First-principles data

Formula; Space group; System; Functional; Result
Nb2CoIrPd8; P-4m2, No. 115; -; PBEsol+DMFT; "largest lasting moment of a d shell in the paramagnet 1.909 μB; largest instantaneous moment of a d shell 1.981 μB"
Pd2PtCo5; Cmmm, No. 65; -; PBEsol+DMFT; "largest lasting moment of a d shell in the paramagnet 1.620 μB; largest instantaneous moment of a d shell 1.896 μB; mass enhancement of the quasiparticles 5.543"
Ba2SrRuO6; R-3; -; PBEsol+DMFT; "largest lasting moment of a d shell in the paramagnet 1.438 μB; largest instantaneous moment of a d shell 2.100 μB; mass enhancement of the quasiparticles 2.168"
Hf3MoN3; R3m; at 6 GPa; PBEsol+DMFT; "largest lasting moment of a d shell in the paramagnet 0.267 μB; largest instantaneous moment of a d shell 1.724 μB; mass enhancement of the quasiparticles 1.114"
MnTaMoIr; P4/nmm; -; PBEsol+DMFT; "largest lasting moment of a d shell in the paramagnet 2.856 μB; largest instantaneous moment of a d shell 3.204 μB"
CdMnSi; P4/nmm, No. 129; using the MgMnSi cell parameters; PBEsol+DMFT; "largest lasting moment of a d shell in the paramagnet 2.040 μB; largest instantaneous moment of a d shell 2.656 μB"
SrCuMnGe2; I-4m2; +1% uniaxial strain along [001]; PBEsol+DMFT; "largest lasting moment of a d shell in the paramagnet 3.145 μB; largest instantaneous moment of a d shell 3.373 μB"
Ti8CoZn3; P4/mmm, No. 123; applied [110]–[001] shear of +1.5%; PBEsol+DMFT; "largest lasting moment of a d shell in the paramagnet 0.304 μB; largest instantaneous moment of a d shell 1.699 μB; mass enhancement of the quasiparticles 1.240"
Cr2Co3Sn2; R3m, No. 160; +1% (0001) biaxial strain; PBEsol+DMFT; "largest lasting moment of a d shell in the paramagnet 3.334 μB; largest instantaneous moment of a d shell 3.628 μB"
MnPt7; I4/mmm, No. 139; using the TiPt7 cell parameters; PBEsol+DMFT; "largest lasting moment of a d shell in the paramagnet 4.024 μB; largest instantaneous moment of a d shell 4.121 μB"
Ti2HfMoC4; C2/m, No. 12; -; PBEsol+DMFT; "largest lasting moment of a d shell in the paramagnet 0.113 μB; largest instantaneous moment of a d shell 1.728 μB; mass enhancement of the quasiparticles 1.066"
Cr3Fe5; Cmmm; -1% biaxial strain in the (001) plane; PBEsol+DMFT; "largest lasting moment of a d shell in the paramagnet 0.529 μB; largest instantaneous moment of a d shell 1.997 μB; mass enhancement of the quasiparticles 1.660"